We ran one-shot HSE06 on r2SCAN+rVV10 orbitals and geometries on a free-standing (101) slab of tetragonal (P42/nmc) Hf0.5Zr0.5O2 with 5 cation layers (hkl relative to a 3.6 Å × 3.6 Å × 5.2 Å cell, alternating Hf and Zr cation planes, each surface covered with 3 HCl per 45 Å² cell) (remark: not checked against measurements; it may have no barrier to the lower form; only metastable) and found that its surface energy (mean of both faces, relative to the crystal and free HCl at 0 K) is -0.1 J/m², its E − E_ref (ref.: bulk monoclinic P21/c with isolated HCl at 0 K) is 94.7 meV per cation and its reaction energy per HCl taken up by the bare film (negative if exothermic) is -1.211 eV.

When a free-standing (110) slab of tetragonal (P42/nmc) ZrO2 with 6 cation layers (indexed with a = 3.6 Å, b = 3.6 Å, c = 5.2 Å, coverage of 3 H2O per 26 Å² on each surface) is calculated with HSE06 on r2SCAN+rVV10 geometries (remark: the same calculation in r2SCAN+rVV10 missed its lab check), the surface energy (mean of both faces, relative to the crystal and free H2O at 0 K) is -0.4 J/m² and the reaction energy per H2O taken up by the bare film (negative if exothermic) is -1.188 eV.

We ran r2SCAN+rVV10 on a freestanding (100)-oriented nonpolar Pbcn HfO2 thin film with a thickness of 8 cation layers (pristine surface, indexed using lattice parameters 4.9, 5.7 and 5.2 Å) (remark: not checked against measurements) and found that its surface energy (mean of both faces) is 2.3 J/m², its ΔE vs. bulk monoclinic (P21/c) is 664.3 meV per cation, its E(parent bulk) − E(monoclinic P21/c bulk) is 120.4 meV per cation and its absolute vacuum-level difference between the two surfaces is 0.00 eV.

When an isolated slab of 8 cation layers cleaved from bulk α-Ga2O3 (corundum, R-3c) along the (01-12) plane (indexed with a = 5.0 Å, b = 5.0 Å, c = 13.4 Å, coverage of 1 HF per 27 Å² on each surface) is calculated with LDA on r2SCAN+rVV10 geometries (remark: not checked against measurements), the surface energy (mean of both faces, relative to the crystal and free HF at 0 K) is 0.4 J/m², the energy relative to the bulk β (C2/m) phase and free HF at 0 K is 80.4 meV per cation, the energy of the crystal that it was cut from relative to the bulk β (C2/m) phase is -6.1 meV per cation and the reaction energy per HF taken up by the bare film (negative if exothermic) is -1.959 eV.

We ran r2SCAN+rVV10 on a freestanding (100)-oriented brookite (Pbca) TiO2 film 6 cation layers thick (indexed with a = 9.2 Å, b = 5.4 Å, c = 5.1 Å, coverage of 4 H2O per 28 Å² on each surface) (remark: this method missed its lab check) and found that its surface energy (mean of both faces, relative to the crystal and free H2O at 0 K) is -1.0 J/m² and its reaction energy per H2O taken up by the bare film (negative if exothermic) is -1.049 eV.

We ran r2SCAN on r2SCAN+rVV10 geometries on a free-standing (110) film of 10 cation layers cut from zinc blende (F-43m) AlN (indexed on a 4.4 × 4.4 × 4.4 Å cell, bare) (remark: not checked against measurements) and found that its surface energy (mean of both faces) is 2.5 J/m², its energy relative to bulk wurtzite (P63mc) is 476.1 meV per cation, its energy of the crystal that it was cut from relative to the bulk wurtzite (P63mc) phase is 48.1 meV per cation and its absolute vacuum-level difference between the two surfaces is 0.00 eV.

When a freestanding (100) film of cubic-phase CeO2 (fluorite, space group Fm-3m) with a thickness of 6 cation layers (H2O uptake: 2 per 29 Å² per face) is calculated with PBEsol on r2SCAN+rVV10 geometries (remark: the same calculation in r2SCAN+rVV10 missed its lab check), the surface energy (mean of both faces, relative to the crystal and free H2O at 0 K) is 0.0 J/m² and the reaction energy per H2O taken up by the bare film (negative if exothermic) is -1.536 eV.